Si in place of one Ta atom 4.0 Å below the Al-terminated Al3Ta(110) surface (Si relaxes off the site) was studied in BEEF-vdW on rescaled rev-vdW-DF2 geometries (remark: the same calculation in rev-vdW-DF2 missed its lab check on pure metals), where its Si_Ta defect formation energy with chemical potentials from solid Si and solid Ta equals 2.40 eV.

An ordered monolayer of the thiol C8H18S (R-SH → RS* + H*, R = octyl, H* on a surface anion) on bare monoclinic HfO₂(001) substrate was studied in r²SCAN+rVV10 on rev-vdW-DF2 geometries (remark: this kind of calculation missed its lab check; at one density or more, includes a rearrangement of the surface), where its grafting density that minimizes the energy per molecule (candidates 2.53 and 3.79) equals 2.53 molecules/nm².

The reaction HfCp(NMe2)3 → Hf(C5H5)(NMe2)2* + NMe2* (HfCp(NMe2)3 = (cyclopentadienyl)tris(dimethylamido)hafnium) at a full inhibitor layer of benzenethiol (bound by PhSH → C6H5S* + ½ H2; 5.4 per nm²), less one molecule per cell, on clean (111) surface of copper (slab cell with a surface area of 1.48 nm²) was studied in rev-vdW-DF2//r²SCAN+rVV10 (remark: not checked against measurements; a surface atom is drawn up, over an unknown barrier; from a constrained structure, not a true saddle; the inhibitors move aside, over an unknown barrier), where its ETS relative to the separated reactants equals 3.05 eV, its activation barrier relative to the adsorbed state equals 3.63 eV and its ETS(inhibited) − ETS(uninhibited), each at its best site equals 3.24 eV.

A substitutional Mo impurity at the Y site (Mo_Y) in rhombohedral yttrium oxyfluoride (R3̄m) was studied in DD-RSH-CAM, where its shortest Mo–O bond length, q = +3 equals 1.76 Å, its distance of the Mo atom from the lattice site, charge +3 equals 0.29 Å, its shortest Mo–O bond length, q = +2 equals 1.80 Å, its distance of the Mo atom from the lattice site, charge +2 equals 0.26 Å, its shortest Mo–O bond length, q = +1 equals 1.92 Å and its distance of the Mo atom from the lattice site, charge +1 equals 0.21 Å.

Within rev-vdW-DF2, PH₃ adsorbed on Ir(111)-(2×2)-O with 0.25 ML O in fcc hollows (molecular adsorbate, areal density 0.98 nm⁻²) (remark: at best metastable, as a reacted form is lower in r2SCAN+rVV10) is found to have a min. d(P–Ir), adsorbate P to surface Ir of 2.26 Å.

Within optB88-vdW//r²SCAN+rVV10, the reaction Ru(EtCp)2 → Ru(EtCp)* + EtCp* (Ru(EtCp)2 = bis(ethylcyclopentadienyl)ruthenium) at a full inhibitor layer of 3-hexyne (bound by hexyne → C6H9* + ½ H2; 3.3 per nm²) on clean (110) surface of molybdenum (slab cell with a surface area of 1.54 nm²) (remark: not checked against measurements; from a constrained structure, not a true saddle; the inhibitors move aside, over an unknown barrier) is found to have an ETS relative to the separated reactants of 5.49 eV, an activation barrier relative to the adsorbed state of 6.48 eV and an ETS(inhibited) − ETS(uninhibited), each at its best site of 7.67 eV.

Within r2SCAN, erbium-doped ZrO₂ in the polar Pca2_1 phase, Er on 6.25% of cation sites with compensating V_O on 1.56% of O sites ((111) film, in-plane biaxial strain +2%, a single quasi-random Zr₃₀Er₂O₆₃ configuration) (remark: not checked against measurements) is found to have a lattice parameter a of 5.335 Å, a lattice constant b of 5.129 Å and a c-axis lattice constant of 5.155 Å.

Within HSE06, the Cu–vacancy complex (Cu_Zn–V_O) in wurtzite zinc(II) oxide (charge +2, spin 1/2, about Cs symmetry, nucleus: O with 4 Zn at 1.97 to 1.98 Å, 5.07 Å from the atom with the most spin) is found to have a principal component of A(¹⁷O) with the smallest absolute value of -0.73 MHz, a principal component of A(¹⁷O) with the second-largest magnitude of -0.73 MHz, a ¹⁷O HFC principal value Aii (greatest in magnitude) of -2.93 MHz and a core-polarization contribution to the ¹⁷O isotropic hyperfine coupling constant of 0.54 MHz.

The reaction Mo(PhEt)2 → C16H19Mo* + H* (by C-H scission, on the surface's metal atoms; Mo(PhEt)2 = bis(ethylbenzene)molybdenum) at a full inhibitor layer of butanethiol (bound by BuSH → C4H9S* + ½ H2; 5.6 per nm²), less one molecule per cell, on clean (100) surface of TiN (slab cell with a surface area of 1.78 nm²) was studied in rev-vdW-DF2//r²SCAN+rVV10 (remark: not checked against measurements; a structure isn't fully relaxed; from a constrained structure, not a true saddle; its electronic state is in doubt; the reference layer relaxed to a lower form), where its activation barrier relative to the adsorbed state equals 3.67 eV.

The silver impurity atom on the (111) facet of Ni (nickel) (Fm3̄m) ((557) vicinal, no reconstruction, ⟨110⟩/{100} steps, terrace width 12.0 Å, Ag terrace adatom (fcc hollow), Ag–Ag separation 7.3 Å along the step direction) was studied in PBEsol (remark: converged only to about 0.04 eV), where its work-function shift Δφ with respect to the clean surface equals -0.49 eV.

The reaction O-H* + RuO4 → O-RuO3(OH)* on dehydrated amorphous SiO₂ with 1.4 free OH groups per nm² and strained, exposed Si atoms (slab cell with a surface area of 1.45 nm²) was studied in optB88-vdW//r²SCAN+rVV10 (remark: not checked against measurements; one patch of a glass that a learned potential made; the slab has a lower form), where its ΔE_rxn (separated reactants → adsorbed products) equals 0.36 eV.

the chlorine–potassium neutral-atom pair in isolation (lowest-lying state found, classical elastic scattering, repulsive part of the interaction, Cl initially at rest, vs. K lab kinetic energy) was studied in scalar-relativistic r²SCAN (remark: not checked against measurements), where its Sn at 210 eV equals 370 eV Å², its Sn at 631 eV equals 633 eV Å², its Sn at 2103 eV equals 927 eV Å² and its Sn at 6309 eV equals 1200 eV Å².

an isolated Ru adatom at the B-type step of Ru(0001), triangular microfacet, with every third step-edge site occupied by Zn was studied in PBEsol (remark: the same calculation in r2SCAN+rVV10 missed its lab check on barriers; functionals disagree on its spin; the added element's arrangement is assumed), where its terrace migration energy for hopping, upper terrace equals 0.829 eV, its hopping activation energy along the base of the step equals 0.999 eV, its step-descent barrier by hopping, from the upper step edge equals 0.827 eV, its ES barrier for descent by hopping, E_saddle(step) − E_saddle(terrace) equals 0.329 eV, its activation energy for step descent via the exchange mechanism, starting at the upper edge equals 0.208 eV and its ES barrier for descent by exchange, E_saddle(step) − E_saddle(terrace) equals -0.290 eV.

Within HSE06, a Si atom (bonded to 4 Si at 2.33 to 2.48 Å; 2.6 Å from the defect's centre; 3.6 Å into the Si from the interface) at interstitial H (charge -1; 2.5 Å into the Si from the interface) in a stack of SiO₂/Si(001) (model 2) (remark: one small model of the interface) is found to have a q_IAO(Si) in the ground state of -0.15 e.

polar orthorhombic (Pca21) ZrO₂ with Ce on 6.25% of the cation sites ((001) thin film, in-plane biaxial strain 0%, one Zr₃₀Ce₂O₆₄ quasirandom supercell, homogeneous ferroelectric switching with the path passing through the tetragonal polymorph) was studied in LDA (remark: not checked against measurements), where its energy barrier to polarisation reversal, ΔEb equals 30.0 meV per formula unit, its ΔE(reversed − initial), same dopant site occupancy equals 2.5 meV per formula unit and its spontaneous polarisation along c, taken as half the switched charge equals 53.1 μC/cm2.

a single Hf-for-Ir substitution 0.8 Å under the terminating Si plane of IrSi(011) (indices refer to a cell with b < a < c) was studied in BEEF-vdW on rescaled rev-vdW-DF2 geometries (remark: the same calculation in rev-vdW-DF2 missed its lab check on pure metals; reference state: a whole plane shifted sideways, so it may depend on the slab's size), where its segregation energy relative to the equivalent site 3.5 Å below the surface (negative if this site is favored) equals 0.17 eV.

Within r²SCAN on r²SCAN+rVV10 geometries, an O atom (in a molecule with no bond to the surface; bonded to C; accepting an H bond from O) of intact adsorbed acetic acid on Si(100)-(2×1) with every dimer capped by one OH and one H, the OH groups aligned on one side of the row (surface concentration Γ = 0.85 nm⁻²) (remark: at best metastable, as a reacted form is lower) is found to have a Bader charge on O in the ground state of -1.25 e, a final-state partial charge on O from Bader analysis, including the charge of the core hole of -0.71 e and an adsorbate's uptake of Bader electrons in response to core ionisation (overstates the charge transfer) of 0.10.

Within r²SCAN+rVV10, a free-standing (001) film of 6 cation layers cut from polar orthorhombic (Pca21) ZrO2 (polar axis c, with 1 H2O taken up on each face and 1 × (H⁺ taken off on the positive face and H⁺ added on the negative face) per 27 Å² cell) (remark: not checked against measurements) is found to have a mid-film polar off-centering as a proportion of bulk, measured along the bulk off-centering direction of 109 %, a magnitude of the cation off-centring relative to the anions, parallel to the surface, at the centre of the film of 0.011 Å and a mid-film polar displacement δz (cations relative to anions, z toward the positive face) of 0.316 Å.

O_C in the Ti₃AlC(001)–m-HfO₂(001)–Ti₃AlC(001) capacitor stack (within the electrode, d = 2.1 Å from interface 1, site with 6 Ti bonds, 7.5×10¹³ cm^-2) was studied in HSE06 (remark: one site in one model; run without spin; only its sign was checked against measurements), where its change in the barrier to electrons at the gate electrode (positive when the effective work function goes up) equals 0.02 eV.

gas-phase CoH₂Cl fragmenting into CoHCl and atomic hydrogen was studied in ωB97M-V//ωB97X-D3(BJ) (remark: not checked against measurements; a ground state's spin is unsure; a species has a lower, rearranged form), where its bond dissociation energy D_0 equals 0.69 eV.

an O vacancy in amorphous InGaZnO4 of low density (5.53 g/cm³) (168-atom sample no. 6) was studied in r2SCAN (remark: a learned potential made the glass; not checked against measurements), where its migration energy for long-range transport measured from the global-minimum site, charge state +2 equals 1.23 eV.

Within r2SCAN, a Zn atom (bonded to 4 O; 3.46 Å from the defect) at an O vacancy holding one H (charge +1; as H on metal; the missing O was bonded to 1 In and 2 Zn; nearest metals Zn at 2.0 Å, Zn at 2.2 Å, In at 2.5 Å, Zn at 3.0 Å and In at 3.1 Å) in amorphous In-Ga-Zn oxide (In:Ga:Zn = 2:1:3) (remark: not checked against measurements; a learned potential made the glass; without the cell's charged background, about 0.2 eV higher per unit of positive charge; with the core hole its sign may differ) is found to have a Zn 1s binding energy shift without final-state effects, relative to the Zn average in the defect-free film of 0.09 eV and an initial-state Zn 1s core-level binding energy shift relative to the same atom in the defect-free structure of -0.20 eV.

Within ωB97M-V/C-PCM//B3LYP-D4, the aqueous cleavage of the Si-H bond of Si(OSiH3)3-H (a cluster model of silicon's native oxide) by H2F3⁻ (3 further explicit waters, etchant at 1 mol/L, associative path) (remark: this method missed its lab check) is found to have a Gibbs energy change ΔG for forming the prereaction complex from the separated reactants at 25 °C of 39.6 kJ/mol, a ΔG‡(TS1) relative to separated reactants (Si–F formation + 2 H transfers, 25 °C) of 67.7 kJ/mol, a Gibbs free energy at 25 °C of adduct intermediate Int1 referenced to the infinitely separated reactants of 47.7 kJ/mol, a ΔG‡ of TS2 (Si–F bond making with H transfer, 25 °C) measured from the separated reactants of 86.1 kJ/mol, a free energy of intermediate 2 (an adduct) with respect to the isolated reactants at 25 °C of 59.2 kJ/mol and a Gibbs energy of the third transition state relative to the separated reactants (Si-H breaks and 3 H transfers, 25 °C) of 88.0 kJ/mol.

the gas-phase dissociative electron attachment e⁻ + MoHF → MoH + F⁻ was studied in ωB97M-V//ωB97X-D3(BJ) (remark: not checked against measurements), where its thermochemical onset at 0 K equals 1.76 eV.